- bare RuAl(110), B atom (bonded to 3 C, and to 2 Ru of the surface) of intact adsorbed BMe3, coverage 1.00 per nm²: r2SCAN ΔSCF on r2SCAN+rVV10 geometries (remark: its lab check passed, but had no case like this) B 1s binding energy (referenced to the Fermi level, calibrated to one measured line) 188.51 eV
- N on Si's site near the interface of SiO2 on Si(001), Si side of interface 1, d = 2.8 Å: TASK (remark: one site in one model; shallow levels aren't counted; includes a wider rearrangement of the stack) charge state of lowest formation energy with E$_F$ at the silicon valence band edge 0.00 e, stable charge q with the Fermi energy at the bottom of the Si conduction band -1 e
- gaseous MoCl4(OMe), name: tetrachloro(methoxo)molybdenum: ωB97M-V//ωB97X-D3(BJ) change in cation energy upon geometry optimization from the neutral structure -0.38 eV, anion energy change on optimisation from the neutral molecule's geometry -0.51 eV
- Si-Si oxidation in the SiHF$_2$-SiH$_3$ silicon cluster model by H$_2$O$_2$(aq), stepwise oxidation mechanism, 3 additional explicit waters, etchant concentration 1 mol/L: LC-ωPBE-D3(BJ)/SMD//B3LYP-D4 (remark: this method missed its lab check) Gibbs free energy of association of the separated reactants into the reactant complex at 25 °C 29.5 kJ/mol, Gibbs energy of activation for TS1 measured from the separated reactants (Si-O formation and H transfer, 25 °C) 35.6 kJ/mol, ΔG$_{IM}$ relative to the sum of the isolated reactants (adduct intermediate, T = 25 °C) 32.5 kJ/mol, free energy of the second transition state (Si–O bond forming, Si–Si and O–O bonds breaking, hydrogen transfer) with respect to the isolated reactants at 25 °C 76.2 kJ/mol, Gibbs free energy change from the separated reactants to the product complex at 25 °C -506.4 kJ/mol
- reaction Al(EtCp)I* → Al(EtCp)* + I* on Al/Co-terminated CoAl(110): RPBE//rev-vdW-DF2 (remark: this method puts whole depositions too far uphill) Δ$_r$E for separately adsorbed species -0.98 eV
- an isolated pair of neutral Cl and Rh atoms, lowest electronic state found, the interaction energy over the bare nuclei's repulsion: scalar-relativistic r2SCAN (remark: not checked against measurements) screening function at r = 2 Å -0.000578
- adsorbate-free Ir(111), P atom (in PH2; bonded to 2 H, and to 2 Ir of the surface) of reacted PH3 (split into PH2 (on Ir) and H (on Ir)), θ = 0.98 nm⁻²: r2SCAN on r2SCAN+rVV10 geometries (remark: other products may be lower) net Bader charge of the phosphorus atom in the ground state 1.22 e, final-state Bader charge of P, including the core-hole charge 0.08 e, screening electrons gained by the adsorbate with the core hole (Bader count, which overstates charge transfer) 1.12
- D022 Al3Ti(112) / 7 atomic planes of Ta-terminated rock-salt TaN(111) / D022 Al3Ti(112) junction, bottom-to-top order, 3:10:3 commensurate interface supercell (surface cells per layer), max. strain 1.5%, layer-to-layer twist of close-packed rows 28°, then 28°, top and bottom electrodes aligned: DFT (r2SCAN) (remark: this method missed its lab check; an idealized interface; it has moments that may be an artifact) work of adhesion at the upper TaN/Al$_3$Ti interface 3.92 J m-2